Compound & Symmetry & Case & Method & Remark & Specific surface energy [J/m^2] \\
\hline
Pd$_{6}$SnTe$_{2}$ (100) surface & I4mm & 4.0 Å thick & HSE06 & doubtful: it includes the strain energy of another functional's geometry & 0.88 \\
MgTi$_{4}$Rh$_{5}$ (110) surface & P4/mmm & 4.4 Å thick & HSE06 & doubtful: it includes the strain energy of another functional's geometry & 1.72 \\
Zr$_{4}$ZnIn (110) surface & C2/m & 10.9 Å thick & r2SCAN & - & 1.65 \\
Ta$_{2}$NbGe$_{2}$ (100) surface & P4/mbm & 6.8 Å thick & LDA & doubtful: it includes the strain energy of another functional's geometry & 2.53 \\
Sc5Ir4In & P4/mmm & (110) surface, 8.8 Å film & r2SCAN & - & 1.79 \\
CsH$_{2}$I (010) surface & Pmmn & 11.1 Å thick & r2SCAN & - & 0.12 \\
K$_{2}$HgCl$_{4}$ (001) surface & C2/m & 6.9 Å thick & LDA & doubtful: it includes the strain energy of another functional's geometry & 0.14 \\
LaCu$_{2}$InO$_{4}$ (11-20) surface & P-3m1 & 3.6 Å thick & r2SCAN & - & 0.56 \\